{"compound": "orthorhombic silicon disulfide", "system": "vanadium at the Si position, 1 in 12", "method": "r2SCAN+D3(BJ)", "net spin moment of the cell [μB]": 1, "largest spin moment on one atom [μB]": 0.983}
{"compound": "InO3Sc", "space_group": "#146", "system": "Cd at the In position (CdIn) (site 1 of 2), 1 in 8", "method": "r2SCAN+rVV10", "net spin moment of the cell [μB]": 1, "largest spin moment on one atom [μB]": 0.136}
{"compound": "NbNi2", "space_group": "Fd-3m", "system": "Hf substituting for Nb, 1 in 8", "method": "OFR2", "remark": "doubtful", "net spin moment of the cell [μB]": 8.484}
{"compound": "BiCsGaH", "space_group": "#156", "system": "neutral interstitial H (H(i)), 36-atom cell", "method": "HSE06", "remark": "doubtful", "net spin moment of the cell [μB]": 0.500, "largest spin moment on one atom [μB]": 0.098}
{"compound": "fluorite calcium fluoride", "system": "Bi at the Ca position (BiCa), 1 in 8", "method": "r2SCAN+rVV10", "net spin moment of the cell [μB]": 1, "largest spin moment on one atom [μB]": 0.309}
{"compound": "Al4Ga4N7P", "space_group": "#8", "system": "neutral interstitial P (P(i)), 32-atom cell", "method": "r2SCAN", "remark": "doubtful", "net spin moment of the cell [μB]": 0.500, "largest spin moment on one atom [μB]": 0.093}
{"compound": "CoCs2FS2", "space_group": "#164", "system": "neutral interstitial Co (Co(i)), 24-atom cell", "method": "vdW-DF2", "remark": "doubtful: the moment doesn't fit the electron count, so bands are partly filled on this k-mesh", "net spin moment of the cell [μB]": 1.25, "largest spin moment on one atom [μB]": 0.969}
{"compound": "LiNiSO4F", "space_group": "P-1", "system": "Pb substituting for Li, 1 in 4", "method": "PBEsol", "remark": "doubtful", "net spin moment of the cell [μB]": 0.190, "largest spin moment on one atom [μB]": 1.492}